Calculated properties

At the r2SCAN+D3(BJ) level, orthorhombic SiTe2 (silicon ditelluride) [Ibam] (-1.5% biaxial strain in the (001) plane) shows a computed band gap of 0.30 eV.
According to optB88-vdW, V3GaO8 [Cm] (-3.6% uniaxial strain along [010]) (remark: doubtful: the gap is so narrow that the bands may be crossed or inverted) has a computed band gap of 0.04 eV.